crystal, symmetry, system, theory, remark, result
SiO2, C2, +1.5% uniaxial strain along [100], non-SCC DFTB (tight binding), -, energy relative to the unstrained structure 0.709 meV per atom; tension-positive uniaxial stress 0.959 GPa
BeCdS4Zn2, "R3m, no. 160", "(0001) biaxial strain, ε = +3%", MACE-MPA-0 (machine-learned potential), -, energy relative to the unstrained structure 13.85 meV per atom; average in-plane stress (σxx + σyy)/2 (tensile > 0) 3.522 GPa
HfO6ScTa, "P42nm, no. 102", +3% uniaxial deformation along [100], GGA-PBEsol, -, energy relative to the unstrained structure 4.519 meV per atom; tension-positive uniaxial stress 4.165 GPa
monoclinic O3Y2, -, shear strain of +2.25% between the [100] and [010] directions, PET-OMat-S (machine-learned potential), -, energy relative to the unstrained structure 2.002 meV per atom; stress in shear 2.051 GPa
ZnSiN2, R-3m, -0.5% uniaxial strain along [11-20], DFT-LDA, -, energy relative to the unstrained structure 0.338 meV per atom; tension-positive uniaxial stress -2.638 GPa
Ti2ZnGe3, Amm2, +1% biaxial strain in the (100) plane, PET-OMAD-S (machine-learned potential), -, energy relative to the unstrained structure 1.656 meV per atom; average in-plane stress (σxx + σyy)/2 (tensile > 0) 1.752 GPa
Ge5S2SnTe4, "Cm, no. 8", "uniaxial ε_[100] = +2%, ε⊥ = 0", r²SCAN, -, energy relative to the unstrained structure 2.165 meV per atom; tension-positive uniaxial stress 1.223 GPa
Ge2Ru3Ta, "P4/mmm, no. 123", -0.8% uniaxial deformation along [001], GGA-PBEsol, doubtful, energy relative to the unstrained structure 0.642 meV per atom